crystal	symmetry	case	theory	result
MgAl2Se4	R-3m	-	r²SCAN+rVV10 with HSE06 band edges	p-type Fermi-level pinning energy relative to the valence band maximum 0.65 eV; n-type Fermi-level limit below the conduction band edge 0.44 eV
DyZn2	Imma	(001) slab, 2 Zn termination above Dy	r²SCAN	mean in-plane tensile surface stress 0.1 N/m